Computed values

Crystal	Case	Method	Remark	Quadrupole coupling C_Q of ¹⁷O [MHz]	Field-gradient asymmetry η
low-density a-InGaZnO4 (ρ = 5.53 g/cm³)	O atom (bonded to 2 Ga and 1 Zn; 3.28 Å from the defect) at interstitial H (charge -1; as H on metal; nearest metals Zn at 1.6 Å, Zn at 1.7 Å, Zn at 2.5 Å, Zn at 2.9 Å and Zn at 3.1 Å)	r2SCAN	such values missed their lab check; a learned potential made the glass; usually not the lowest form at this charge; includes a lasting rearrangement of the glass	4.96	0.36